crystal	symmetry	system	functional	volume that one added Co atom takes up [Å³]	change of the cell's net moment with one Co atom added [μB]
Cs2Sr3Cl8	C2/m, monoclinic	Co interstitial defect (Co_{i})	r2SCAN+rVV10	-237.4	1
CdZn3Se4	P-43m	interstitial Co	r2SCAN meta-GGA	16.6	1.52